LDA run on Sr₂IrNiO₆ (100) surface [I4/m], 5.5 Å thick layer (remark: doubtful: it includes the strain energy of another functional's geometry) finished: γ_surf = 1.35 J m-2